First-principles data

rhombohedral Ge3C(11-20) surface in R3m, 5.4 Å film | LDA | electronic density of states near the Fermi level (within about 0.2 eV) 0.437 states/eV per atom
η-AuSn4 in Ccce, (001) surface, 9.7 Å film | PBE | electronic density of states near the Fermi level (within about 0.2 eV) 0.437 states/eV per atom
tetragonal Na2Zn(101) surface in I4/mcm, 11.2 Å film | PBE+D3(BJ) | electronic density of states near the Fermi level (within about 0.2 eV) 0.476 states/eV per atom
tetragonal In2AsBi in P4mm, ultrathin sheet, 2 layers | PBEsol+D3 | electronic density of states near the Fermi level (within about 0.2 eV) 0.200 states/eV per atom
fluorite-type PtAl2 in Fm-3m, (111) surface, 10.2 Å film | revPBE (remark: doubtful) | electronic density of states near the Fermi level (within about 0.2 eV) 0.406 states/eV per atom
CoFe, (110)-cut slab, about 8 Å thick, with Ti for the outermost Fe | PBEsol | electronic density of states near the Fermi level (within about 0.2 eV) 0.775 states/eV per atom | degree of spin polarisation around E_F -19.07 % | largest local magnetic moment (spin contribution) 2.650 μB
B20 NiSi in P213, (001) surface, 4.5 Å film | PBE | electronic density of states near the Fermi level (within about 0.2 eV) 0.407 states/eV per atom
orthorhombic TiNiGe2 in Pmn21 | LDA | electronic density of states near the Fermi level (within about 0.2 eV) 0.420 states/eV per atom
tetragonal Cu2TlSe2(100) surface in I4/mmm, 3.8 Å film | PBE | electronic density of states near the Fermi level (within about 0.2 eV) 0.321 states/eV per atom
orthorhombic W2MoSi6(100) surface in Fmmm, 6.8 Å film | PBEsol | electronic density of states near the Fermi level (within about 0.2 eV) 0.689 states/eV per atom
orthorhombic TiW7(010) surface in Cmmm, 8.9 Å film | r²SCAN | electronic density of states near the Fermi level (within about 0.2 eV) 0.845 states/eV per atom
Ru2Pt2NiAl5 in P4mm, (110) surface, 6.5 Å film | r²SCAN | electronic density of states near the Fermi level (within about 0.2 eV) 0.421 states/eV per atom
TaNbN in P3m1, (11-20) surface, 6.2 Å film | PBEsol | electronic density of states near the Fermi level (within about 0.2 eV) 0.775 states/eV per atom
orthorhombic HfPtSi2 in Pmn21 | PBE | electronic density of states near the Fermi level (within about 0.2 eV) 0.304 states/eV per atom
orthorhombic VNbSe4(100) surface in Cmmm, 4.3 Å film | PBEsol | electronic density of states near the Fermi level (within about 0.2 eV) 0.997 states/eV per atom | degree of spin polarisation around E_F 5.18 % | largest local magnetic moment (spin contribution) 0.169 μB
orthorhombic HfZrTiN3(010) surface in Imm2, 4.4 Å film | r²SCAN+SOC | electronic density of states near the Fermi level (within about 0.2 eV) 0.510 states/eV per atom
B20 MnSi in P213, (001) surface, 4.5 Å film | PBE | electronic density of states near the Fermi level (within about 0.2 eV) 0.634 states/eV per atom | degree of spin polarisation around E_F -19.40 % | largest local magnetic moment (spin contribution) 2.740 μB
orthorhombic Ta2WSi6(001) surface in C222, 13.0 Å film | PBEsol | electronic density of states near the Fermi level (within about 0.2 eV) 0.599 states/eV per atom
InGaPSb in P3m1 | PBEsol | electronic density of states near the Fermi level (within about 0.2 eV) 0.174 states/eV per atom | mean Fermi speed 3.621 10⁵ m/s
Ni2GeSi, (100)-cut slab, about 9 Å thick | PBE | electronic density of states near the Fermi level (within about 0.2 eV) 0.356 states/eV per atom
Ba2IrO4, (001)-cut slab, about 13 Å thick (on the ordered crystal's own axes) | r²SCAN | electronic density of states near the Fermi level (within about 0.2 eV) 0.470 states/eV per atom
hcp Tc | PBE | electronic density of states near the Fermi level (within about 0.2 eV) 1.011 states/eV per atom | mean Fermi speed 5.348 10⁵ m/s
B32 LiZn | revPBE | electronic density of states near the Fermi level (within about 0.2 eV) 0.312 states/eV per atom | mean Fermi speed 10.09 10⁵ m/s
tetragonal TaNbC2 in P4/mmm | PBEsol | electronic density of states near the Fermi level (within about 0.2 eV) 0.331 states/eV per atom | mean Fermi speed 8.752 10⁵ m/s
C49 TiSi2 in Cmcm, (001) surface, 8.9 Å film | BLYP | electronic density of states near the Fermi level (within about 0.2 eV) 0.368 states/eV per atom
rhombohedral CuZnAsBr in R3m, ultrathin sheet, 2 layers | PBE+D3(BJ) | electronic density of states near the Fermi level (within about 0.2 eV) 0.249 states/eV per atom
Cu, (0001)-cut slab, about 10 Å thick, with Au for the outermost Cu | LDA | electronic density of states near the Fermi level (within about 0.2 eV) 0.306 states/eV per atom
HfSTe in P3m1, sheet, 1 layer | LDA | electronic density of states near the Fermi level (within about 0.2 eV) 0.245 states/eV per atom
cubic Mn3Ge(111) surface in Pm-3m, 8.3 Å film | PBEsol (remark: doubtful) | electronic density of states near the Fermi level (within about 0.2 eV) 1.336 states/eV per atom | degree of spin polarisation around E_F 18.17 %
Fe3Sn, (0001)-cut slab, about 8 Å thick, with Ge for the outermost Sn | optB88-vdW | electronic density of states near the Fermi level (within about 0.2 eV) 0.748 states/eV per atom | degree of spin polarisation around E_F -25.52 % | largest local magnetic moment (spin contribution) 2.527 μB
ScVB2 in P21/m, (010) surface, 7.6 Å film | r²SCAN+rVV10 | electronic density of states near the Fermi level (within about 0.2 eV) 0.661 states/eV per atom
tetragonal Zr2Ni2In in P4/mbm | PBEsol | electronic density of states near the Fermi level (within about 0.2 eV) 0.622 states/eV per atom